Calculated properties

Formula, Symmetry, Case, Functional, Calculated VBM–CBM gap [eV]
CrMn3Ni2, Amm2, +0.8% biaxial strain in the (001) plane, r²SCAN, 0.0
MgZn5Se2Te4, P3m1, +2.4% biaxial strain in the (0001) plane, HSE, 1.7
Na2ThSb2, P-3m1, -, r2SCAN+SOC, 1.0
MgZn3TeSe3, Cm, -, mBEEF, 1.7
Ta5Mo2, R-3m, -, GGA-PBEsol, 0.0
ScAgSn2Se4, P-1, P-1 order, BLYP, 0.6
In7GaP2As6, Pmm2, "+2% biaxial strain in the (001) plane, other dimensions held", B3LYP, 0.5
IrNiZn6, Pmm2, -, DFT-LDA, 0.0